Task: estimate the transition-state theory on RPBE with r²SCAN+rVV10's prefactor result for one Co adatom on the Cu(100) surface biaxially compressed by 3% (remark: not checked against measurements).
Answer: rate constant k_hop(25 °C) per path, easiest direction 8300 s⁻¹, rate constant k_hop(100 °C) per path, easiest direction 450000 s⁻¹, rate constant k_hop(250 °C) per path, easiest direction 4.3e+07 s⁻¹ and rate constant k_hop(400 °C) per path, easiest direction 5.3e+08 s⁻¹